Calculated properties

Formula & Functional & Remark & Energy difference E(surface bonds broken) − E(lowest intact form) [eV] \\
\hline
Ti6/Cu(100) & r2SCAN+rVV10 & this method missed its lab check; reactions weren't searched for, so a lower one may exist & -0.43 \\
Al_4 on the (101) face of α-cristobalite SiO$_{2}$, single silanol number 4.9 OH/nm² & r2SCAN+rVV10 & this method missed its lab check; reactions weren't searched for, so a lower one may exist & -0.42 \\
Mo_6 on clean Si(100)-p(2×2) with buckled dimers & r2SCAN+rVV10 & this method missed its lab check; reactions weren't searched for, so a lower one may exist & -0.80 \\
a 4-atom Rh cluster on TiN(111), with a full layer of NH in the places of the next N & r2SCAN+rVV10 & an idealized termination; this method missed its lab check; reactions weren't searched for, so a lower one may exist & -2.31 \\
a 6-atom Ta cluster on bare tetragonal W2N(001), of the β-Mo2N type & PBEsol & the surface is metastable, as it has a lower form; the same calculation in r2SCAN+rVV10 missed its lab check; reactions weren't searched for, so a lower one may exist & -2.37 \\